{"formula": "trigonal intermetallic NiAuAgIn2", "sg": "No. 156", "case": "(11-20) surface plane, 8.8 Å film", "xc": "HISS", "E_vac − EF [eV]": 4.42}
{"formula": "tetragonal intermetallic BaMgCu", "sg": "No. 129", "case": "(100) surface plane, 4.3 Å film", "xc": "r²SCAN", "E_vac − EF [eV]": 2.54}
{"formula": "Rh3CoGa4", "sg": "P4/mmm", "case": "(110) surface, 6.3 Å film", "xc": "r²SCAN", "E_vac − EF [eV]": 4.79}
{"formula": "tetragonal La2NTe", "sg": "No. 129", "case": "(100) surface plane, 9.4 Å film", "xc": "rMS-RPBEl", "E_vac − EF [eV]": 2.17}
{"formula": "intermetallic MgLaCu2", "case": "slab cut parallel to the (10-10) plane, about 8 Å thick, with Ag for the outermost Cu", "xc": "DFT-LDA", "E_vac − EF [eV]": 3.58}
{"formula": "orthorhombic MnZn2N3 (manganese zinc nitride)", "sg": "No. 36", "case": "(100) surface plane, 4.7 Å film", "xc": "WC", "remark": "not the ground state", "E_vac − EF [eV]": 3.77}
{"formula": "trigonal intermetallic Ta2W", "sg": "No. 164", "case": "(10-10) surface plane, 7.9 Å film", "xc": "optB88-vdW", "E_vac − EF [eV]": 4.16}
{"formula": "monoclinic intermetallic Ni2Cu", "sg": "No. 15", "case": "(001) surface plane, 6.1 Å film", "xc": "r²SCAN", "E_vac − EF [eV]": 4.89}
{"formula": "monoclinic BaGaSnSb3 (barium gallium tin antimonide)", "sg": "No. 11", "case": "(010) surface plane, 9.0 Å film", "xc": "GGA-PBEsol", "E_vac − EF [eV]": 3.98}
{"formula": "orthorhombic NaCdAs (sodium cadmium arsenide)", "sg": "No. 62", "case": "(001) surface plane, 16.0 Å film", "xc": "DFT-LDA", "E_vac − EF [eV]": 3.31}
{"formula": "tetragonal intermetallic Ti5WZn2", "sg": "No. 139", "case": "(100) surface plane, 4.5 Å film", "xc": "HISS", "E_vac − EF [eV]": 4.30}
{"formula": "cubic ordered NbW0.5Mo0.5", "sg": "No. 225", "case": "(110) surface plane, 6.8 Å film", "xc": "BEEF-vdW", "E_vac − EF [eV]": 4.79}
{"formula": "tetragonal intermetallic Zr5Fe4Rh", "sg": "No. 123", "case": "(101) surface plane, 6.2 Å film", "xc": "DFT-LDA", "E_vac − EF [eV]": 3.44}
{"formula": "RhPt2Bi4", "sg": "C2/m", "case": "(001) surface, 18.2 Å film", "xc": "MS1", "E_vac − EF [eV]": 4.24}
{"formula": "MgLa2P2 (magnesium lanthanum phosphide)", "case": "slab cut parallel to the (100) plane, about 12 Å thick (on the ordered crystal's own axes), with Y for the outermost La", "xc": "r²SCAN", "E_vac − EF [eV]": 2.88}
{"formula": "TiRh3", "sg": "Pm-3m", "case": "(111) surface, 6.6 Å film", "xc": "r²SCAN", "E_vac − EF [eV]": 4.86}
{"formula": "tetragonal intermetallic MnPd4Cu4", "sg": "No. 139", "case": "(110) surface plane, 11.1 Å film", "xc": "r²SCAN", "E_vac − EF [eV]": 4.80}
{"formula": "tetragonal intermetallic TiTaNb", "sg": "No. 107", "case": "(100) surface plane, 4.9 Å film", "xc": "GGA-PBEsol", "E_vac − EF [eV]": 3.69}
{"formula": "CoAu2CuSn4", "sg": "P3m1", "case": "(11-20) surface, 4.1 Å film", "xc": "HSE", "E_vac − EF [eV]": 4.40}
{"formula": "Ba2SrAg", "sg": "Pnma", "case": "(010) surface, 16.6 Å film", "xc": "HSE", "E_vac − EF [eV]": 2.28}
{"formula": "Ti2NbCN2", "sg": "I4mm", "case": "(110) surface, 10.7 Å film", "xc": "r²SCAN+SOC", "E_vac − EF [eV]": 3.09}
{"formula": "CaInF6 (calcium indium fluoride)", "case": "slab cut parallel to the (001) plane, about 13 Å thick, with Cl for the outermost F", "xc": "GGA-PBEsol", "E_vac − EF [eV]": 8.33}
{"formula": "tetragonal intermetallic SrLa4", "sg": "No. 139", "case": "(101) surface plane, 11.0 Å film", "xc": "HSE", "E_vac − EF [eV]": 2.79}
{"formula": "tetragonal LaCu2P2 (lanthanum copper phosphide)", "sg": "No. 139", "case": "(100) surface plane, 3.9 Å film", "xc": "GGA-PBEsol", "remark": "doubtful", "E_vac − EF [eV]": 3.66}
{"formula": "tetragonal intermetallic Fe8Sn", "sg": "No. 139", "case": "(101) surface plane, 12.9 Å film", "xc": "GGA-PBEsol", "E_vac − EF [eV]": 4.08}
{"formula": "CaPd4P2", "sg": "P42/mnm", "case": "(001) surface, 3.7 Å film", "xc": "r²SCAN", "E_vac − EF [eV]": 3.92}
{"formula": "TaNbInC", "sg": "P-6m2", "case": "(11-20) surface, 4.7 Å film", "xc": "GGA-PBEsol", "E_vac − EF [eV]": 3.80}
{"formula": "monoclinic Pt3Si", "case": "(110) surface plane, 13.6 Å film", "xc": "HSE", "E_vac − EF [eV]": 5.47}
{"formula": "monoclinic intermetallic Ni4ZnAl", "sg": "No. 12", "case": "(100) surface plane, 11.5 Å film", "xc": "HISS", "E_vac − EF [eV]": 4.22}
{"formula": "intermetallic RhPd", "case": "slab cut parallel to the (0001) plane, about 9 Å thick ({0001} on the underlying hexagonal axes)", "xc": "DFT-LDA", "E_vac − EF [eV]": 5.46}
{"formula": "HfTiCu", "sg": "I4mm", "case": "(110) surface, 10.7 Å film", "xc": "r²SCAN", "E_vac − EF [eV]": 4.00}
{"formula": "Na2UO3", "sg": "C2/m", "case": "(010) surface, 15.3 Å film", "xc": "r²SCAN", "remark": "doubtful", "E_vac − EF [eV]": 1.99}